Calculations on C8H8N2O (P-1, triclinic) with r2SCAN+rVV10 yield a hole effective mass mh* at 9° from [010] of 1.9 mₑ and a hole mass 9° off the a-axis of 3.7 mₑ.
Calculations on scottyite (BaCu2Si2O7) with DFT-r2SCAN yield an effective mass of holes in the b direction of 8.7 mₑ, a hole effective mass along [001] of 9.7 mₑ and an effective hole mass parallel to a of 34 mₑ.